Computed values

Task: estimate the vdW-DF result for MgY2Li [P4mm] (remark: doubtful: it includes the strain energy of another functional's geometry).
Answer: E_f 0.01 eV per atom

Task: estimate the GGA-PBEsol result for orthorhombic TaVAl [Imma, No. 74].
Answer: isotropic aggregate VP 5.824 km/s, vt (polycrystal) 3.300 km/s and θD^el 441.8 K